compound; symmetry; system; theory; remark; result
MgZnGeSb₂; P-6m2, hexagonal; -; TPSS; doubtful: it includes the strain energy of another functional's geometry; formation energy 0.0 eV/atom
inverse spinel CdIn₂O₄; Imma, orthorhombic; (001) biaxial strain, ε = +1.5%; PBEsol; -; "longest distance from Cd to its first shell of neighbours 2.311 Å; strain normal to the (001) plane -2.090 %"
KLaNbRuO₆; F-43m, cubic; -; vdW-DF-cx; -; magnetic moment 0.0 μB/atom
InGa₃N₃Sb; Pmm2, orthorhombic; [100] axis strained uniaxially by +0.8%; PBE+D3(BJ); -; density of states within about 0.2 eV of the Fermi level 0.135 states/eV per atom
Zr2Ta3C5; C2/m; +2.25% biaxial strain in the (001) plane; MACE-MPA-0 (machine-learned potential); -; volume 12 Å³/atom
Au₃Cu₃Sn₂; P-6m2, hexagonal; (0001) biaxial strain, ε = -1%; PBE; doubtful; energy relative to the unstrained cell 0.856 meV/atom
Ti₃Pt₃Ge₂Si; C222, orthorhombic; -; PBEsol; doubtful: it includes the strain energy of another functional's geometry; energy relative to the I-4m2 order -0.713 meV/atom
LiCoGa₂; Fm-3m, cubic; -; PBEsol; -; volume 12 Å³/atom